Computed values

- monoclinic Ag2HgSnS3Se (Cm, No. 8), uniaxial strain ε = -2% along [010]: r²SCAN unit-cell edge length a 8.288 Å, lattice constant b 8.002 Å, c 7.363 Å, theoretical density 5.821 g/cm^3, mean NN distance 2.486 Å, distance from tin to the closest atom in its first coordination shell 2.421 Å
- orthorhombic TiSiO4 (Cmmm, No. 65), pressurized to 10 GPa: r²SCAN unit-cell edge length a 6.142 Å, lattice constant b 6.202 Å, c 2.766 Å, theoretical density 4.411 g/cm^3, mean NN distance 1.799 Å, distance from silicon to the closest atom in its first coordination shell 1.769 Å
- Sr2Fe2OSe2F2 (I4/mmm), at 12 GPa: r²SCAN unit-cell edge length a 3.990 Å, c 17.13 Å, theoretical density 6.075 g/cm^3, mean NN distance 2.316 Å, distance from strontium to the closest atom in its first coordination shell 2.400 Å, d_max from Sr to its first coordination shell 2.400 Å
- BeZnTe2 (P-4m2): r²SCAN unit-cell edge length a 4.152 Å, c 5.926 Å, theoretical density 5.357 g/cm^3, mean NN distance 2.518 Å, distance from tellurium to the closest atom in its first coordination shell 2.483 Å, d_max from Te to its first coordination shell 2.622 Å
- cubic nickel zinc carbide (Ni6Zn2C) (Fm-3m, No. 225): r²SCAN unit-cell edge length a 7.226 Å, theoretical density 8.714 g/cm^3, mean NN distance 2.010 Å
- cubic intermetallic TiRhCuGa (F-43m, No. 216), -2.4% biaxial strain parallel to (111): r²SCAN unit-cell edge length a 5.999 Å, theoretical density 8.755 g/cm^3, mean NN distance 2.556 Å, distance from gallium to the closest atom in its first coordination shell 2.541 Å, d_max from Ga to its first coordination shell 2.764 Å, lattice strain Δd/d0 of the (111) planes 2.510 %
- tetragonal intermetallic MgLa3Y2 (P4/mmm, No. 123), uniaxial strain ε = +0.75% along [110]: GGA-PBEsol unit-cell edge length a 3.665 Å, c 14.29 Å, theoretical density 5.355 g/cm^3, mean NN distance 3.476 Å, distance from magnesium to the closest atom in its first coordination shell 3.398 Å, d_max from Mg to its first coordination shell 3.665 Å
- tetragonal strontium mercury germanide (Sr2HgGe) (I4/mmm, No. 139): r²SCAN unit-cell edge length a 5.534 Å, c 7.752 Å, theoretical density 6.274 g/cm^3, mean NN distance 3.378 Å, Sr–neighbour distance averaged over the 8 closest atoms 3.378 Å